DFT results

reaction of aqueous H3PO4 with the B(NH2)2–NHB(NH2)2 cluster (BN model) breaking the B–N bond, explicit solvation by 3 further H2O, 1 mol dm⁻³ etchant, by an associative mechanism | r2SCAN-D4/SMD//B3LYP-D4 (remark: this method missed its lab check; probably overstates the barrier, as another protonated group would leave first) | Gibbs free energy barrier at 25 °C (largest rise from the reactants or any preceding minimum): 48.4 kJ/mol | log10 of the pseudo-first-order Eyring rate constant per bond in s⁻¹ at 25 °C and 1 mol/L etchant: 4.3
InGaZnO4 in P2/m, W on In's site next to Zn on Ga's site, Ga and Zn ordered in rows, charge +1, spin 1/2, on the In site with 6 O at a mean 2.19 Å, about C1 symmetry | PBEsol on HSE06 geometries | net unpaired spin on all gallium atoms combined: 0.01 electrons | net unpaired spin on all indium atoms combined: 0.06 electrons | net unpaired spin on all oxygen atoms combined: 0.26 electrons | net unpaired spin on all tungsten atoms combined: 0.65 electrons | net unpaired spin on all zinc atoms combined: 0.01 electrons
amorphous HfO2 with 6.7 F per nm², surface O atom (bonded to H and 3 Hf; 3.4 Å below the adsorbate-free surface's top heavy atom) beside reacted HF (split into F (on Hf) and H (on O)), coverage 0.84 per nm² | r2SCAN on r2SCAN+rVV10 geometries (remark: one small patch, and a learned potential made the glass; the surface is metastable, as it has a lower form; other products may be lower) | net Bader charge of the oxygen atom in the ground state: -1.38 e | net Bader charge of the core-ionized oxygen atom, core-hole charge included: -0.88 e
Cl-for-H exchanged 4H-SiC(0001) (12.2 per nm²) starting from one H on every top Si, 0.98 nm² supercell | rev-vdW-DF2//r2SCAN+rVV10 (remark: a rebuilt layer, which a real surface needn't reach; on the hexagonally stacked one of this polytype's two terraces; r2SCAN+rVV10 missed its lab check on level shifts) | shift of the vacuum level from the unmodified surface, relative to the potential deep in the slab: 0.63 eV
Ni2Al3(10-11) surface reaction Al(CH2CHCH2)(N(CH3)2) → Al(CH2CHCH2) + N(CH3)2 (Al termination, all species adsorbed) | harmonic transition-state theory on rev-vdW-DF2 (remark: this method missed its lab check on barriers) | log10 k_fwd (s⁻¹) at 200 °C: 4.8 | log10 k_fwd (s⁻¹) at 300 °C: 6.3 | log10 k_fwd (s⁻¹) at 400 °C: 7.3 | lg(k_rev/s⁻¹) at 300 °C, site-normalised, unit coverages: 8.0
diamond-cubic Ge in Fd-3m, Ga on Ge's site next to a vacancy of Ge, at the measured lattice, charge -1, atom: Ga with 3 Ge at 2.42 Å, part of the defect | r2SCAN ΔSCF (remark: such values missed their lab check, which had only other elements; the ground state's spin is unsure; one k-point can split like atoms by about 0.3 eV; less sure, as charge may have moved towards the hole) | Ga 2p core-level binding energy shift relative to substitutional Ga on the Ge site in charge state -1: 0.49 eV | Ga 2p XPS shift due to final-state effects (referenced to gallium substituting for germanium in the -1 charge state): -0.11 eV
the reaction SiCl2N(C(CH3)(NCH3))(CH3)* → Me-amd* + SiCl2* on Co/Si-terminated CoSi2(110), Me-amd: N,N'-dimethylacetamidinate | harmonic transition-state theory on RPBE//rev-vdW-DF2 | log10 k_fwd (s⁻¹) at 200 °C: 13.0 | log10 k_fwd (s⁻¹) at 300 °C: 13.1 | log10 k_fwd (s⁻¹) at 400 °C: 13.1 | lg(k_rev/s⁻¹) at 300 °C, site-normalised, unit coverages: 5.8
OH-terminated α-cristobalite SiO2(101) with 4.9 single Si-OH groups per nm², band of the bend of CH bonded to two C and Mg (the 3rd highest in wavenumber of 4 such; 2 modes per cell) at the reacting site after the step O-SiMe3* + MgCp2 → O-Mg(C5H5)* + Si(C5H5)Me3 (earlier: SiMe3(NMe2) binds at O-H and loses NMe2 as HNMe2), 1.6 nm² surface cell | GGA-PBEsol (remark: such values missed their lab check in r2SCAN+rVV10; the product may have lower forms) | intensity-weighted centroid of the harmonic frequencies: 852 cm-1
OsOF5 (solid), molecular crystal (Pna21, 4 f.u. per primitive cell) | rev-vdW-DF2 | mean Os-O bond length: 1.692 angstrom | mean Os-F bond length: 1.885 angstrom | closest intermolecular F···F contact: 2.89 angstrom | shortest intermolecular F···O distance: 2.94 angstrom | shortest intermolecular Os···F distance: 3.52 angstrom
an N vacancy near the interface of Si3N4 on Si(111), 4.5 Å into the amorphous Si3N4 from interface 1, at a site bonded to 3 Si | HSE (remark: one site in one model; this method missed its lab check) | effective electron correlation energy, U_eff, of the defect in charge state 0: -0.91 eV
transition state in the aqueous cleavage of the Ge-Si bond of GeH2F-SiH3 (a cluster model of SiGe) by HF, 3 further explicit waters, etchant at 1 mol/L, direct path with no adduct; at this point: Ge-F forms, Ge-Si breaks and 3 H transfers | B3LYP-D4/C-PCM | interatomic distance r(Ge-Si) for the bond to the departing group: 3.334 angstrom | abs(ν_imag): 139 cm-1 | Ge···F distance for the bond being formed: 1.793 angstrom | angle between the forming bond and the leaving-group bond: 87 deg
shorted capacitor of polar (Pca21) Hf0.5Zr0.5O2 (001) on Ti-ended TiN(111) and under Nb-ended NbN(111), 8 cation planes thick, ordered alloy, rock-salt TiN and rock-salt NbN strained to fit the film, abrupt single-domain model, polarization counted from cubic fluorite, at the bottom electrode | PBEsol with a finer k-mesh on r2SCAN+rVV10 geometries (remark: the same calculation in r2SCAN+rVV10 missed its lab check; an electrode reconstructed; a band edge may be pinned at the Fermi level; electrons in the film probably pin an interface's barrier; includes any change in the interface's bonding) | n-type Schottky barrier for P away from the electrode relative to P toward it: 0.38 eV
TiSi2 in P6_222, C40 phase, pure shear stress on the (0001) plane in the [01-10] direction | r²SCAN (remark: not checked against measurements) | engineering shear strain γ at the ideal shear strength: 23.5 %
Sn on Zn's site with added H near the interface of amorphous Al2O3 on ZnO(11-20), depth in ZnO = 2.3 Å, relative to interface 1 | r²SCAN (remark: one site in one model; a metastable level in HSE06; the same calculation in HSE06 missed its lab check) | thermodynamic charge transition level ε(+2/+1) referenced to the ZnO valence band maximum: 0.83 eV
the aqueous cleavage of the Zr-O bond of ZrF3-OZr(OH)3 (a cluster model of ZrO2) by OH⁻, 3 further explicit waters, etchant at 1 mol/L, hydrolysis | ωB97M-V/C-PCM//B3LYP-D4 (remark: this method missed its lab check; the metal has fewer neighbors than in many solids, so may react far more easily than its film; the metal may hold too few waters; ωB97M-V's barriers on metals are below measured ones; forms with a further bridge, which can be much lower, were left out) | Gibbs free energy barrier at 25 °C (largest rise from the reactants or any preceding minimum): 78.7 kJ/mol | log10 of the pseudo-first-order Eyring rate constant per bond in s⁻¹ at 25 °C and 1 mol/L etchant: -1.0
Si2N2O in Cmc2_1, Cr at the Si position, charge -1, spin 3/2, about C1 symmetry, nucleus: Cr with 1 O at 1.84 Å and 3 N at 1.91 to 1.92 Å, part of the defect and with the most spin | DD-PBE0 on HSE06 geometries (remark: not checked against measurements) | ⁵³Cr quadrupole coupling constant: 33.2 MHz
self-trapped holes (a peroxide at charge +2) in amorphous Ga-Zn oxide (Ga:Zn = 1:2), averaged over sites at the VBM, EF = EC, relative to the pristine film | r²SCAN (remark: a learned potential made the glass; not checked against measurements, and a related check on crystals missed) | ΔEf (charge +2): 3.79 eV
non-polar orthorhombic HfO2 (space group Pbcn) co-doped with 6.25 cat.% La and 6.25 cat.% Nb, lattice-matched to the polar phase's (001) plane under 0% biaxial strain, own minimum-energy orientation, cation disorder from a single Hf28La2Nb2O64 SQS | HSE06 on r2SCAN+rVV10 geometries (remark: not checked against measurements) | relative energy with respect to the ferroelectric Pca2_1 film: 1.5 meV per formula unit
gaseous AgC10H19N2 in the saturated vapor over solid Ag2(C10H19N2)2 (C10H19N2 has SMILES CC(C)(C)N=C1CCC(C)(C)[N-]1), 2 formula units per primitive cell of the P21/c molecular crystal | r2SCAN+rVV10//rev-vdW-DF2 (remark: the same calculation in rev-vdW-DF2 missed its lab check on differences between like compounds; melting and decomposition are ignored; a very soft mode may overstate the entropy and pressure) | mole fraction in the saturated vapor at a total pressure of 1 Torr: 5.4e-11
gaseous V(NtBu)F3⁺, doublet, cation of: (tert-butylimido)trifluorovanadium | ωB97X-D3(BJ) (remark: the ion is at best metastable) | maximum F–V–N valence angle: 105 deg
elementary step Al(C2H5)3* → Al(C2H5)2* + C2H5* over the Al termination of Al3Ta(110) in the presence of preadsorbed iodine (5.0 atoms/nm²), supercell area of 1.4 nm² | rev-vdW-DF2 (remark: the saddle has no imaginary mode on a rigid slab) | d(Al–C) at the transition state for the bond being cleaved: 3.14 angstrom | net atomic Bader charges summed over the adsorbate in the transition state: -0.01 e | E_ZPE(TS) − E_ZPE(IS): 0.02 eV
Zr substituting for Al at the Σ5 (310)[001] symmetric tilt grain boundary in RhAl with the CsCl structure, 0.84 nm² per solute atom | r²SCAN (remark: not checked against measurements) | E_seg at the most stable segregation site, relative to a substitutional site in bulk RhAl (negative if bound): -1.20 eV
rutile TiO2 supercell (16 formula units) with 2 In and 1 W substituting for Ti atoms, lowest-energy config. found, stress = 0, SG P1, ideal rutile axes, a ≤ b | PBEsol on r2SCAN+rVV10 geometries (remark: not checked against measurements; the rutile cell can't hold a distortion that may lower it) | average tungsten Born charge along a: 7.76 e | ⟨Z*bb⟩ of W: 7.63 e | mean Born effective charge Z*cc of W: 9.17 e | average oxygen Born charge along a: -2.89 e | ⟨Z*bb⟩ of O: -2.89 e | mean Born effective charge Z*cc of O: -3.45 e
inward diffusion of P at the Si-terminated IrSi(011) surface, axes b < a < c, 1.3 P atoms/nm², from its most stable site on the surface to that up to 2.15 Å deep | r2SCAN+rVV10 on rescaled rev-vdW-DF2 geometries (remark: not checked against measurements; a lower route may have been missed; the saddle leads to a state with a displaced host atom) | Ea (overall, without ZPE): 2.49 eV